First-principles data

| crystal | symmetry | case | theory | remark | result |
|---|---|---|---|---|---|
| bcc vanadium | - | -0.75% uniaxial deformation along [111] | AM05 | doubtful: the average over energy may be far from the value at the Fermi level itself, and can even change the other way | density of states within about 0.2 eV of the Fermi level 1.733 states/eV per atom |
| ZrTi2AgN | P4/mmm | +2% uniaxial strain along [110] | LDA | - | density of states within about 0.2 eV of the Fermi level 0.909 states/eV per atom; energy relative to the unstrained cell 4.211 meV/atom; uniaxial stress, positive in tension 4.538 GPa |